First-principles data

We ran r2SCAN on orthorhombic Ti$_2$WN$_4$ (Cmmm, #65) and found that its net magnetic moment is 0.00 μB per atom.

We ran r2SCAN on Ti4Si2Te (Cmce) and found that its density is 5.34 g/cm³, its energy above competing phases is 26 meV/atom, its cohesive energy is 5.13 eV/atom and its states at Fermi level is 0.61 per eV per atom.

When orthorhombic inverse perovskite Sr$_3$SiO is calculated with r2SCAN, the density is 3.97 g/cm³, the energy above competing phases is -19 meV/atom and the cohesive energy is 4.07 eV/atom.

We ran r²SCAN+rVV10, with faces that a learned potential relaxed and DFT didn't on monoclinic Sr$_9$B$_8$O$_7$N$_{12}$ (Pm, #6) and found that its formation energy of a 5 nm particle, from slabs that a learned potential relaxed and DFT didn't is -1.702 eV per atom.

When tetragonal Ta$_3$Co$_2$Sb$_2$ (I4/mmm, #139) is calculated with r2SCAN, the density is 11.20 g/cm³, the energy above competing phases is 228 meV/atom, the cohesive energy is 5.52 eV/atom and the states at Fermi level is 0.51 per eV per atom.

We ran r2SCAN on the (241) face of monoclinic Sc$_7$Al$_9$O$_{24}$ (Cm, #8) and found that its surface energy is 1.68 J/m².

When interstitial H in In2Si2O7 (Fd-3m) is calculated with the study of a defect (r²SCAN, against HSE06's band edges), the defect's formation energy in mid-gap, under the growth that favours it is 0.71 eV.

When triclinic Li$_3$CuMgBeAl$_4$Se$_2$S$_8$ (P1, #1) is calculated with r2SCAN, the net magnetic moment is 0.00 μB per atom.